Q: What does PBE+D2 give for a P atom occupying a S lattice site (P_S) (next to 3 Mo) in trigonal MoCrS₂Se₂ in P3m1 (doped with 25% phosphorus) (remark: doubtful)?
A: The net spin moment of the cell is 0.309 μB and the largest spin moment on one atom is 0.105 μB.

Q: What does HSE06 give for Ti substituting for In in InAl3N4 in P3m1 (1 in 4) (remark: doubtful)?
A: The net spin moment of the cell is 0.500 μB and the largest spin moment on one atom is 0.204 μB.

Q: What does PBEsol give for a neutral Rb vacancy (next to 4 Br and 2 I) in Rb2BrI in P4/mmm (32-atom cell) (remark: doubtful: the moment doesn't fit the electron count, so bands are partly filled on this k-mesh)?
A: The net spin moment of the cell is 0.604 μB and the largest spin moment on one atom is 0.074 μB.

Q: What does r2SCAN+D3(BJ) give for a neutral P vacancy (next to 3 Al and 1 Ga) in InGaAlP3 in P3m1 (36-atom cell) (remark: doubtful)?
A: The net spin moment of the cell is 0.333 μB and the largest spin moment on one atom is 0.030 μB.

Task: estimate the r2SCAN result for Sn substituting for In in InVO4 in Cmcm (25% Sn) (remark: doubtful: the moment doesn't fit the electron count, so bands are partly filled on this k-mesh).
Answer: net spin moment of the cell 0.787 μB and largest spin moment on one atom 0.188 μB

Q: What does WC give for Bi substituting for Si in GeSi2O6 in C2 (1 in 8)?
A: The net spin moment of the cell is 1 μB and the largest spin moment on one atom is 0.331 μB.

Q: What does HSE03 give for a neutral vacant Cs site (Va_Cs) in vacancy-ordered double perovskite Cs₂PdI₆ (periodic cell with 36 atoms) (remark: doubtful)?
A: The net spin moment of the cell is 1.092 μB.

Task: estimate the r2SCAN result for a neutral vacant Ta site (Va_Ta) in monoclinic TaNbO₅ in Cm (periodic cell with 28 atoms) (remark: doubtful: the moment doesn't fit the electron count, so bands are partly filled on this k-mesh).
Answer: net spin moment of the cell 3.782 μB and largest spin moment on one atom 0.838 μB

Q: What does r2SCAN give for a neutral W vacancy (6-fold site) in CuGaW2O8 in P2 (24-atom cell)?
A: The net spin moment of the cell is 2 μB and the largest spin moment on one atom is 0.774 μB.

Task: estimate the PBEsol result for a neutral H interstitial defect (Hᵢ) in rhombohedral MnSe in R3̄m (periodic cell with 28 atoms).
Answer: net spin moment of the cell 1.001 μB and largest spin moment on one atom 4.082 μB

Task: estimate the TPSS result for a Ge atom occupying a B lattice site (Ge_B) in hexagonal RbMgBO₃ in P6₃/mmc (substituted fraction x = 1/6).
Answer: net spin moment of the cell 1 μB and largest spin moment on one atom 0.333 μB

Task: estimate the vdW-DF result for a neutral native Na interstitial (Naᵢ) in Suzuki-type Na₆CdCl₈ (periodic cell with 30 atoms) (remark: doubtful).
Answer: net spin moment of the cell 0.110 μB and largest spin moment on one atom 0.062 μB

Q: What does rVV10 give for an Al atom occupying a Mo lattice site (Al_Mo) (site 4 of 4) in trigonal ordered MoSSe₀.₅Te₀.₅ in P3m1 (substituted fraction x = 1/12) (remark: doubtful: the moment doesn't fit the electron count, so bands are partly filled on this k-mesh)?
A: The net spin moment of the cell is 0.769 μB and the largest spin moment on one atom is 0.193 μB.

Q: What does LDA (VWN) give for a Fe atom occupying a Mo lattice site (Fe_Mo) in 3R-MoTe₂ in R3m (doped with 25% iron)?
A: The net spin moment of the cell is 2 μB and the largest spin moment on one atom is 1.918 μB.

Q: What does r2SCAN give for a Mg atom occupying a Ga lattice site (Mg_Ga) in β-HGaO₂ in Pmn2₁ (substituted fraction x = 1/8)?
A: The net spin moment of the cell is 1 μB and the largest spin moment on one atom is 0.232 μB.

Q: What does PW91 give for a Ca atom occupying an Y lattice site (Ca_Y) in a sheet of YInSSe₂ (doped with 25% calcium) (remark: doubtful: the moment doesn't fit the electron count, so bands are partly filled on this k-mesh)?
A: The net spin moment of the cell is 0.556 μB and the largest spin moment on one atom is 0.037 μB.

Task: estimate the PBE0 result for Se substituting for F in CaF2 in Fm-3m (1 in 16).
Answer: net spin moment of the cell 1 μB and largest spin moment on one atom 0.523 μB

Task: estimate the r2SCAN result for P substituting for O (site 2 of 6) in MgCdZn6O8 in Cm (1 in 16) (remark: doubtful).
Answer: net spin moment of the cell 0.333 μB and largest spin moment on one atom 0.092 μB

Q: What does RPBE give for a neutral vacant Nb site (Va_Nb) in rhombohedral ordered NaTa₀.₅Nb₀.₅O₃ in R3 (periodic cell with 40 atoms)?
A: The net spin moment of the cell is 5 μB and the largest spin moment on one atom is 0.671 μB.

Q: What does revTPSS give for a neutral vacant Ba site (Va_Ba) in monoclinic Ba₂SrTi₃O₉ in Pm (periodic cell with 30 atoms) (remark: doubtful: the moment doesn't fit the electron count, so bands are partly filled on this k-mesh)?
A: The net spin moment of the cell is 0.556 μB and the largest spin moment on one atom is 0.038 μB.

Task: estimate the PBE result for a neutral native F interstitial (Fᵢ) in trigonal K₂TiF₆ in P3̄ (periodic cell with 27 atoms).
Answer: net spin moment of the cell 1 μB and largest spin moment on one atom 0.291 μB

Q: What does r2SCAN give for a neutral vacant Ca site (Va_Ca) in tetragonal Li₂CaSiO₄ in I4̄2m (periodic cell with 32 atoms)?
A: The net spin moment of the cell is 2 μB and the largest spin moment on one atom is 0.279 μB.

Task: estimate the PBEsol result for a neutral vacant Cs site (Va_Cs) (4-fold site) in orthorhombic Cs₂Se in Pnma (periodic cell with 24 atoms) (remark: doubtful: the moment doesn't fit the electron count, so bands are partly filled on this k-mesh).
Answer: net spin moment of the cell 0.544 μB and largest spin moment on one atom 0.078 μB

Task: estimate the PBEsol result for a neutral vacant O site (Va_O) in zincochromite (ZnCr₂O₄) (periodic cell with 28 atoms) (remark: not the ground state).
Answer: net spin moment of the cell 24 μB and largest spin moment on one atom 2.850 μB